Formula, Space group, System, Functional, Remark, Result
trigonal Al₂Si, P3̄m1, -, r²SCAN+D3(BJ), without LO-TO splitting, highest Γ-point phonon frequency 333 cm^-1
tetragonal Zn₂Cd₂MgSe₅, I4̄m2, on the lattice of MgHg2Zn2Se5, HSE, -, mean distance to the closest neighbouring atom 2.551 angstrom; mean bond length between the Cd site and its 4 nearest neighbours 2.647 angstrom
Sn4SSe3, Pmmm, on the lattice of Pb4SSe3, HSE, without LO-TO splitting, highest Γ-point phonon frequency 160 cm^-1
orthorhombic Al₂Mo, Cmmm, -, DFT-LDA, -, DOS within ~0.2 eV of EF 0.717 states/eV per atom